Within r2SCAN+rVV10, triclinic C13H17ClN2O (P-1, No. 2) is found to have a stiffness matrix element C24 of 1.7 GPa, a stiffness matrix element C25 of -0.7 GPa, a stiffness matrix element C26 of -1.5 GPa, a stiffness matrix element C34 of -3.1 GPa, a stiffness matrix element C35 of -0.1 GPa and a stiffness matrix element C36 of -0.7 GPa.
monoclinic YbNb(PO4)2 (C2/m, No. 12) was studied in DFT-r2SCAN, where its plasma frequency equals 0.44 eV, its vF,rms equals 0.33 ×10⁵ m/s, its ρλ equals 117 ×10⁻¹⁶ Ω m², its minimum plasma energy ħω_p equals 0.24 eV, its largest principal plasma frequency equals 0.54 eV and its figure of merit ρλ along the optimal transport axis equals 79.4 ×10⁻¹⁶ Ω m².
orthorhombic Sr3Mg4In4 intermetallic (Immm, No. 71) was studied in DFT-r2SCAN, where its L* (CIELAB colour) equals 84, its color coordinate a* equals -4, its b* equals 0.00 and its CIELAB chroma equals 4.
Within r2SCAN+rVV10, rhombohedral ZrTi4Te8 (zirconium titanium telluride) (R-3m, No. 166) is found to have an orbital-resolved DOS at EF for Zr 4d (eV⁻¹ per Zr atom) of 0.67, an orbital-resolved DOS at EF for Ti 3d (eV⁻¹ per Ti atom) of 0.99, an orbital-resolved DOS at EF for Te 5s (eV⁻¹ per Te atom) of 0.005 and an orbital-resolved DOS at EF for Te 5p (eV⁻¹ per Te atom) of 0.10.
Within DFT-r2SCAN, Y3Pd8Ag (R3m) is found to have a shortest Pd–Pd distance of 2.65 Å, a dNN(Y–Pd) of 2.98 Å and a dNN(Pd–Ag) of 3.04 Å.
Ru2NbIn (P4/mmm) was studied in DFT-r2SCAN, where its interband part of Im ε(ω) at a photon energy of 0.5 eV equals 21, its interband part of Im ε(ω) at a photon energy of 0.75 eV equals 17, its interband part of Im ε(ω) at a photon energy of 1 eV equals 18, its interband part of Im ε(ω) at a photon energy of 1.25 eV equals 22, its interband part of Im ε(ω) at a photon energy of 1.5 eV equals 26 and its interband part of Im ε(ω) at a photon energy of 2 eV equals 35.
Within DFT-r2SCAN, tetragonal CuGaCrSe4 (copper gallium chromium selenide) (P4_122, No. 91) is found to have an EFG tensor eigenvalue Vzz for Cu of -0.52 ×10²¹ V/m², a (Vxx − Vyy)/Vzz at the Cu site of 0.63, a Cu NQCC (absolute value) of 2.75 MHz, a highest nuclear quadrupole resonance frequency of copper of 1.46 MHz, an EFG tensor eigenvalue Vzz for Ga of -0.27 ×10²¹ V/m² and a (Vxx − Vyy)/Vzz at the Ga site of 0.23.
Within r2SCAN+U, orthorhombic TbNi(SO4)(OH)3 (P2_12_12_1, No. 19) is found to have a hole effective mass along the a axis of 2.6 m_0 and a hole eff. mass (b direction) of 10 m_0.
monoclinic Rb3NpPu2Te6 (rubidium neptunium plutonium telluride) (C2/m, No. 12) was studied in DFT-HSE06, where its calculated band gap equals 2.0 eV.
monoclinic LaPt2GeSb (P2_1/m, No. 11) was studied in DFT-r2SCAN, where its B0 equals 126 GPa.
Within DFT-r2SCAN, orthorhombic Ba3CuAu3 intermetallic (Imm2, No. 44) is found to have an electronic density of states at the Fermi level N(EF) of 0.65 per eV per atom.
Within DFT-HSE06, trigonal BaMgZn2Si2 (barium magnesium zinc silicide) (P-3m1, No. 164) is found to have a calculated band gap of 0.0 eV.